First-principles data

| compound | space group | method | remark | result |
|---|---|---|---|---|
| Ba2BiGaO5 | P21 | r2SCAN+U | - | formation energy -2.39 eV per atom |
| Cs$_{23}$Ti$_{12}$O$_{35}$ | P1 | r2SCAN+U | the magnetic order is undecided | largest atomic moment 0.36 μB; magnetisation 0.01 T; lead of parallel spins over the best other order 0.0 meV per magnetic atom |